Simulation summary

Calculations on PtB in P-3m1 with DFT (r2SCAN) yield a plasma frequency along the a axis of 3.8 eV and a plasma energy along the c axis of 2.0 eV. With DFT (r2SCAN), we obtain for SrMgIn3 in I-4m2 a plasma frequency ω_p of 4.3 eV, a root mean square electron velocity on the Fermi surface of 0.92 ×10⁶ m/s, an Allen–Dynes logarithmically averaged phonon energy of 8.9 meV, a λ-weighted rms phonon frequency √⟨ω²⟩ of 12 meV, a λ⟨ω²⟩ of 46 meV² and a phonon energy ħω where cumulative λ(ω) reaches λ/2 of 7.2 meV.